DFT results

GaAgMg2Se4 (space group I-42m, tetragonal)
functional: GGA-PBEsol
remark: without LO-TO splitting
highest-frequency Γ mode without LO–TO splitting: 281 cm⁻¹

MoYN3 (100) (space group Ama2, orthorhombic), film 11.2 angstroms in thickness
functional: mBEEF
remark: doubtful: it includes the strain energy of another functional's geometry
surface energy γ: 1.21 J/m^2

Ba3Sr (space group Cmcm), (001) surface, 6.8 Å film
functional: r²SCAN+SOC
remark: doubtful: it includes the strain energy of another functional's geometry
surface energy γ: 0.33 J/m^2

theta-TaN (space group P-6m2), V substituting for Ta, 1 in 18
functional: HSE12s
density of states N(E) averaged over approximately EF ± 0.4 eV: 0.028 states/eV per atom

A15 W (311), film 5.9 angstroms in thickness
functional: spline MEAM (force field)
surface energy γ: 3.20 J/m^2
observed: W (Im-3m): mean surface energy = 2.765 J/m²

Zn4CuHf5 (space group P4/mmm, tetragonal)
functional: MACE-MPA-0 (machine-learned potential)
G_VRH: 48.02 GPa
E_Hill: 125.8 GPa
C11: 136.5 GPa
C12: 95.30 GPa
C13: 96.84 GPa
C33: 142.7 GPa

Pd4LaSr3 (space group P4/mmm, tetragonal), neutral missing La atom, 32-atom host supercell
functional: r²SCAN
average outward movement of the atoms coordinating the defect site: 0.338 Å
maximum host-atom displacement: 0.892 Å

Ni3Ti-type Pt3Ti, substitutional Cu on the Ti site (site 2 of 2), 1/8 substitution
functional: GGA-PBEsol
energy of substitution: 2.71 eV

RuRh2Pt6 (space group C2/m), (001) surface, 7.8 Å film
functional: PBEsol+DMFT
largest paramagnetic-state d-shell local moment at long times: 0.501 μB
largest instantaneous d-shell moment m_inst: 1.677 μB
quasiparticle mass enhancement 1/Z: 1.236

ZnCd2Mg2S5 (space group Imm2, orthorhombic), substitutional As on the S site (site 5 of 5), 1/15 substitution
functional: GGA-PBEsol
total spin moment per cell: 1 μB
largest single-site spin moment (m_max): 0.333 μB

Cr2CaO6 (space group C2/m, monoclinic)
functional: SCAN
largest single-site spin moment (m_max): 1.057 μB

In2Zr4N (101) (space group I4_1/amd, tetragonal), film 8.7 angstroms in thickness
functional: DFT-LDA
density of states N(E) averaged over approximately EF ± 0.2 eV: 0.943 states/eV per atom